Zr2N2O (Pnma) / PBE (remark: doubtful: it includes the strain energy of another functional's geometry) / ΔH$_f$: -2.05 eV per atom
WMoTe$_4$ (P$\bar{6}$m2, No. 187), 3 GPa / r²SCAN+rVV10 / CBM effective mass: 0.42 m_e